r2SCAN meta-GGA gives antifluorite Li2S (Fm-3m) a centre wavenumber of the strongest Raman band of 384 cm⁻¹, a % of total integrated Raman intensity in the dominant peak of 100, an absolute Raman efficiency of the dominant peak of 32 ×10⁻⁹ per cm per sr, a sum of the scattering efficiencies of all Raman lines of 32 ×10⁻⁹ per cm per sr and a mean ε_∞ of 3.63.
r2SCAN meta-GGA predicts that SrCaSn₂O₆ (Pmn2₁) has a centre wavenumber of the strongest Raman band of 314 cm⁻¹, a % of total integrated Raman intensity in the dominant peak of 35, an absolute Raman efficiency of the dominant peak of 56 ×10⁻⁹ per cm per sr, a sum of the scattering efficiencies of all Raman lines of 160 ×10⁻⁹ per cm per sr and a mean ε_∞ of 3.97.
r2SCAN meta-GGA predicts that Pb₃Ga₃Ge₂SbO₁₄ (P321) has a centre wavenumber of the strongest Raman band of 776 cm⁻¹, a % of total integrated Raman intensity in the dominant peak of 10, an absolute Raman efficiency of the dominant peak of 55 ×10⁻⁹ per cm per sr, a sum of the scattering efficiencies of all Raman lines of 530 ×10⁻⁹ per cm per sr and a mean ε_∞ of 4.12.
r2SCAN+rVV10 and r2SCAN predicts that BaAgP (P63/mmc) has a centre wavenumber of the strongest Raman band of 226 cm⁻¹, a % of total integrated Raman intensity in the dominant peak of 76, an absolute Raman efficiency of the dominant peak of 2300 ×10⁻⁹ per cm per sr, a sum of the scattering efficiencies of all Raman lines of 3000 ×10⁻⁹ per cm per sr and a mean ε_∞ of 10.78.
r2SCAN meta-GGA predicts that aluminium tantalate (AlTaO₄) (C2/m) has a centre wavenumber of the strongest Raman band of 945 cm⁻¹, a % of total integrated Raman intensity in the dominant peak of 30, an absolute Raman efficiency of the dominant peak of 170 ×10⁻⁹ per cm per sr, a sum of the scattering efficiencies of all Raman lines of 540 ×10⁻⁹ per cm per sr and a mean ε_∞ of 3.65.
r2SCAN+rVV10 and r2SCAN predicts that BaSrAuBi (F-43m) has a centre wavenumber of the strongest Raman band of 93 cm⁻¹, a % of total integrated Raman intensity in the dominant peak of 53, an absolute Raman efficiency of the dominant peak of 3400 ×10⁻⁹ per cm per sr, a sum of the scattering efficiencies of all Raman lines of 6400 ×10⁻⁹ per cm per sr and a mean ε_∞ of 18.98.
r2SCAN meta-GGA predicts that post-perovskite calcium tin oxide has a centre wavenumber of the strongest Raman band of 567 cm⁻¹, a % of total integrated Raman intensity in the dominant peak of 70, an absolute Raman efficiency of the dominant peak of 210 ×10⁻⁹ per cm per sr, a sum of the scattering efficiencies of all Raman lines of 300 ×10⁻⁹ per cm per sr and a mean ε_∞ of 3.92.
r2SCAN meta-GGA gives praseodymium calcium oxyborate (Ca₄PrO(BO₃)₃) (Cm) a centre wavenumber of the strongest Raman band of 933 cm⁻¹, a % of total integrated Raman intensity in the dominant peak of 12, an absolute Raman efficiency of the dominant peak of 11 ×10⁻⁹ per cm per sr, a sum of the scattering efficiencies of all Raman lines of 90 ×10⁻⁹ per cm per sr and a mean ε_∞ of 3.05.
r2SCAN meta-GGA gives CdAl4As4Se (R3m) a centre wavenumber of the strongest Raman band of 352 cm⁻¹, a % of total integrated Raman intensity in the dominant peak of 35, an absolute Raman efficiency of the dominant peak of 300 ×10⁻⁹ per cm per sr, a sum of the scattering efficiencies of all Raman lines of 860 ×10⁻⁹ per cm per sr and a mean ε_∞ of 7.94.
r2SCAN+rVV10 and r2SCAN gives MoP₂O₈ (P2₁2₁2) a centre wavenumber of the strongest Raman band of 1028 cm⁻¹, a % of total integrated Raman intensity in the dominant peak of 34, an absolute Raman efficiency of the dominant peak of 200 ×10⁻⁹ per cm per sr, a sum of the scattering efficiencies of all Raman lines of 600 ×10⁻⁹ per cm per sr and a mean ε_∞ of 2.97.
r2SCAN meta-GGA gives monoclinic strontium metaniobate a centre wavenumber of the strongest Raman band of 551 cm⁻¹, a % of total integrated Raman intensity in the dominant peak of 21, an absolute Raman efficiency of the dominant peak of 1200 ×10⁻⁹ per cm per sr, a sum of the scattering efficiencies of all Raman lines of 5700 ×10⁻⁹ per cm per sr and a mean ε_∞ of 4.71.
r2SCAN+U and r2SCAN predicts that CoInTeO₆ (P312) has a centre wavenumber of the strongest Raman band of 734 cm⁻¹, a % of total integrated Raman intensity in the dominant peak of 51, an absolute Raman efficiency of the dominant peak of 380 ×10⁻⁹ per cm per sr, a sum of the scattering efficiencies of all Raman lines of 750 ×10⁻⁹ per cm per sr and a mean ε_∞ of 4.72.
r2SCAN+rVV10 and r2SCAN predicts that Au₃InTiTe₄ (P-43m) has a centre wavenumber of the strongest Raman band of 165 cm⁻¹, a % of total integrated Raman intensity in the dominant peak of 53, an absolute Raman efficiency of the dominant peak of 48000 ×10⁻⁹ per cm per sr, a sum of the scattering efficiencies of all Raman lines of 90000 ×10⁻⁹ per cm per sr and a mean ε_∞ of 12.73.
r2SCAN meta-GGA gives Ga3AlO6 (R-3) a centre wavenumber of the strongest Raman band of 624 cm⁻¹, a % of total integrated Raman intensity in the dominant peak of 24, an absolute Raman efficiency of the dominant peak of 13 ×10⁻⁹ per cm per sr, a sum of the scattering efficiencies of all Raman lines of 53 ×10⁻⁹ per cm per sr and a mean ε_∞ of 3.75.
r2SCAN meta-GGA predicts that scheelite lutetium niobate (I4₁/a) has a centre wavenumber of the strongest Raman band of 799 cm⁻¹, a % of total integrated Raman intensity in the dominant peak of 35, an absolute Raman efficiency of the dominant peak of 520 ×10⁻⁹ per cm per sr, a sum of the scattering efficiencies of all Raman lines of 1500 ×10⁻⁹ per cm per sr and a mean ε_∞ of 4.59.
r2SCAN meta-GGA predicts that CaGa2O4 (Pna21) has a centre wavenumber of the strongest Raman band of 542 cm⁻¹, a % of total integrated Raman intensity in the dominant peak of 14, an absolute Raman efficiency of the dominant peak of 32 ×10⁻⁹ per cm per sr, a sum of the scattering efficiencies of all Raman lines of 230 ×10⁻⁹ per cm per sr and a mean ε_∞ of 3.29.
r2SCAN meta-GGA gives AgMg₂InS₄ (I-42m) a centre wavenumber of the strongest Raman band of 316 cm⁻¹, a % of total integrated Raman intensity in the dominant peak of 29, an absolute Raman efficiency of the dominant peak of 610 ×10⁻⁹ per cm per sr, a sum of the scattering efficiencies of all Raman lines of 2100 ×10⁻⁹ per cm per sr and a mean ε_∞ of 4.82.
r2SCAN meta-GGA predicts that NaBaIrH6 (F-43m) has a centre wavenumber of the strongest Raman band of 755 cm⁻¹, a % of total integrated Raman intensity in the dominant peak of 34, an absolute Raman efficiency of the dominant peak of 390 ×10⁻⁹ per cm per sr, a sum of the scattering efficiencies of all Raman lines of 1100 ×10⁻⁹ per cm per sr and a mean ε_∞ of 3.47.
r2SCAN meta-GGA predicts that alpha-Rh₂As has a centre wavenumber of the strongest Raman band of 220 cm⁻¹.
r2SCAN meta-GGA gives K₃MnCrO₈ (R3m) a centre wavenumber of the strongest Raman band of 936 cm⁻¹, a % of total integrated Raman intensity in the dominant peak of 28, an absolute Raman efficiency of the dominant peak of 970 ×10⁻⁹ per cm per sr, a sum of the scattering efficiencies of all Raman lines of 3500 ×10⁻⁹ per cm per sr and a mean ε_∞ of 3.05.
r2SCAN+rVV10 and r2SCAN gives W₂MoSe₄S₂ (P3m1) a centre wavenumber of the strongest Raman band of 254 cm⁻¹, a % of total integrated Raman intensity in the dominant peak of 30, an absolute Raman efficiency of the dominant peak of 1200 ×10⁻⁹ per cm per sr, a sum of the scattering efficiencies of all Raman lines of 4000 ×10⁻⁹ per cm per sr and a mean ε_∞ of 11.25.
r2SCAN meta-GGA gives Mg2HfSnO6 (R3) a centre wavenumber of the strongest Raman band of 453 cm⁻¹, a % of total integrated Raman intensity in the dominant peak of 14, an absolute Raman efficiency of the dominant peak of 25 ×10⁻⁹ per cm per sr, a sum of the scattering efficiencies of all Raman lines of 180 ×10⁻⁹ per cm per sr and a mean ε_∞ of 3.75.
r2SCAN meta-GGA predicts that antifluorite diiridium phosphide has a centre wavenumber of the strongest Raman band of 189 cm⁻¹.
r2SCAN+rVV10 and r2SCAN predicts that Sb₃AsS₆ (Cmc2₁) has a centre wavenumber of the strongest Raman band of 54 cm⁻¹, a % of total integrated Raman intensity in the dominant peak of 14, an absolute Raman efficiency of the dominant peak of 7200 ×10⁻⁹ per cm per sr, a sum of the scattering efficiencies of all Raman lines of 50000 ×10⁻⁹ per cm per sr and a mean ε_∞ of 8.30.